Calculated properties

non-polar orthorhombic (Pbcn) HfO2 (clamped to the polar phase's (101) plane at +1% biaxial strain, in its own lowest orientation) was studied in r²SCAN+rVV10 (remark: not checked against measurements), where its minimum pseudocubic lattice parameter equals 5.069 Å, its intermediate pseudocubic lattice constant equals 5.122 Å and its longest edge of the pseudocubic cell equals 5.527 Å. Within DFT-r2SCAN, t-Hf0.5Zr0.5O2:Dy (P42/nmc) with 18.8% Dy on the cation sublattice and 4.69% charge-compensating V_O on the O sublattice (σ = 0, single SQS configuration, Hf13Zr13Dy6O61) (remark: not checked against measurements; the tetragonal cell is distorted, and is tetragonal only on average; nearer to cubic than to tetragonal) is found to have a minimum pseudocubic lattice parameter of 5.144 Å, an intermediate pseudocubic lattice constant of 5.154 Å and a longest edge of the pseudocubic cell of 5.156 Å. Within DFT (LDA), non-polar orthorhombic (Pbcn) HfO2 with Sc on 3.12% of the cation sites and Ta on 3.12% of the cation sites (stress-free, one quasi-random Hf30ScTaO64 cell) (remark: not checked against measurements) is found to have a minimum pseudocubic lattice parameter of 4.873 Å, an intermediate pseudocubic lattice constant of 5.145 Å and a longest edge of the pseudocubic cell of 5.645 Å. Within r²SCAN+rVV10, t-Hf0.5Zr0.5O2:Yb (P42/nmc) with 6.25% Yb on the cation sublattice and 1.56% charge-compensating V_O on the O sublattice (σ = 0, single SQS configuration, Hf15Zr15Yb2O63) (remark: not checked against measurements) is found to have a minimum pseudocubic lattice parameter of 5.076 Å, an intermediate pseudocubic lattice constant of 5.082 Å and a longest edge of the pseudocubic cell of 5.164 Å. antipolar orthorhombic (Pbca) HfO2 with Mg on 3.12% of the cation sites and compensating vacancies on 1.56% of the O sites (clamped to the polar phase's (001) plane at +3% biaxial strain, in its own lowest orientation, one quasi-random Hf31MgO63 cell) was studied in DFT-r2SCAN (remark: not checked against measurements), where its minimum pseudocubic lattice parameter equals 4.898 Å, its intermediate pseudocubic lattice constant equals 5.178 Å and its longest edge of the pseudocubic cell equals 5.396 Å. Within DFT (LDA), neodymium-doped ZrO2, antipolar orthorhombic phase (Pbca), 6.25% of cation sites doped, 1.56% of oxygen sites vacant as compensation (σ = 0, single SQS configuration, Zr30Nd2O63) (remark: not checked against measurements) is found to have a minimum pseudocubic lattice parameter of 5.012 Å, an intermediate pseudocubic lattice constant of 5.068 Å and a longest edge of the pseudocubic cell of 5.231 Å. HfO2 in the orthorhombic Pbcn structure with 25% Ti substitution on the cation sublattice (σ = 0, single SQS configuration, Hf24Ti8O64) was studied in DFT (LDA) (remark: not checked against measurements), where its minimum pseudocubic lattice parameter equals 4.798 Å, its intermediate pseudocubic lattice constant equals 5.063 Å and its longest edge of the pseudocubic cell equals 5.590 Å. tetragonal (P42/nmc) ZrO2 with Sc on 3.12% of the cation sites and V on 3.12% of the cation sites (stress-free, one quasi-random Zr30ScVO64 cell) was studied in DFT (LDA) (remark: not checked against measurements), where its minimum pseudocubic lattice parameter equals 5.033 Å, its intermediate pseudocubic lattice constant equals 5.033 Å and its longest edge of the pseudocubic cell equals 5.092 Å. Within DFT (LDA), monoclinic P21/c Hf0.5Zr0.5O2 doped with 6.25% Ge on the cation sites (epitaxially strained to the (111) plane of the polar phase at +2% biaxial strain, in its own lowest-energy orientation, single Hf15Zr15Ge2O64 SQS) (remark: not checked against measurements) is found to have a minimum pseudocubic lattice parameter of 4.900 Å, an intermediate pseudocubic lattice constant of 5.078 Å and a longest edge of the pseudocubic cell of 5.248 Å. vacancy-compensated Cr-doped ZrO2 (monoclinic, P21/c) with 18.8% Cr on cation sites and 4.69% vacancies on O sites (σ = 0, single SQS configuration, Zr26Cr6O61) was studied in r²SCAN+rVV10 (remark: not checked against measurements), where its minimum pseudocubic lattice parameter equals 5.111 Å, its intermediate pseudocubic lattice constant equals 5.128 Å and its longest edge of the pseudocubic cell equals 5.277 Å. Within DFT-r2SCAN, vacancy-compensated Co-doped HfO2 (monoclinic, P21/c) with 3.12% Co on cation sites and 1.56% vacancies on O sites (σ = 0, single SQS configuration, Hf31CoO63) (remark: not checked against measurements) is found to have a minimum pseudocubic lattice parameter of 5.118 Å, an intermediate pseudocubic lattice constant of 5.171 Å and a longest edge of the pseudocubic cell of 5.294 Å. Within DFT-PBEsol, tetragonal (P42/nmc) HfO2 with Y on 6.25% of the cation sites and compensating vacancies on 1.56% of the O sites (clamped to the polar phase's (111) plane at +2% biaxial strain, in its own lowest orientation, one quasi-random Hf30Y2O63 cell) (remark: not checked against measurements; the tetragonal cell is distorted, and is tetragonal only on average) is found to have a minimum pseudocubic lattice parameter of 5.090 Å, an intermediate pseudocubic lattice constant of 5.103 Å and a longest edge of the pseudocubic cell of 5.195 Å.